Computed values

crystal  symmetry  case  theory  remark  result
(0 1 0)-oriented VGeO₄ surface  Cmmm  12.9 Å film  GGA-PBE  -  work function 5.5 eV
diamond cubic Si  Fd-3m  (111) surface, 12.5 Å film, hydrogen-capped  GGA-PBE  -  electron affinity 3.8 eV
In₃W  Fm3̄m  -  GGA-PBEsol  doubtful: it includes the strain energy of another functional's geometry  energy of mixing from W and In in the Im-3m structure 873.9 meV/atom
spinel MgIn2O4  Fd-3m  neutral H interstitial, 28-atom cell, from the pure elements  r²SCAN  -  formation energy 1.8 eV
(112̄0)-oriented ordered Mg₂Si₀.₅Ge₀.₅ surface  R3̄m  9.0 Å film  MS2  -  ionization energy 3.9 eV
BiSbSeTe2  C2/m  sheet, 1 layer  HSE06@PBE  -  theoretical band gap 1.2 eV
Pd2AsP3  P1  -  LDA  -  formation energy -0.4 eV/atom
(1 1 0)-oriented V₂MnFe surface  P4/mmm  8.0 Å film  GGA-PBEsol  -  theoretical band gap 0.0 eV
TeSe  P4/mmm  -  WC  doubtful: it includes the strain energy of another functional's geometry  energy of mixing from Te and Se in the Cmmm structure 0.958 meV/atom
(0 1 0)-oriented Bi₃SbSe₂Te₄ surface  Cm  6.4 Å film  GGA-PBE  doubtful: it includes the strain energy of another functional's geometry  surface energy 0.5 J/m2
2H-WSSe  -  sheet, 3 layers  LDA  -  mean electron effective mass 0.57 m_e
InGaAlSbAs₂  Pm  -  GGA-PBEsol  -  formation energy -0.2 eV/atom